Simulation summary

According to PBE+U, monoclinic V₂CrO₃F₃ [P2₁, no. 4] has a largest spin moment on one atom of 2.980 μB.

According to PBE, VP2O7 [P21] (+1.2% biaxial strain in the (100) plane) has a largest spin moment on one atom of 0.799 μB, an energy relative to the unstrained cell of 1.957 meV/atom and a mean in-plane stress, positive in tension of 1.944 GPa.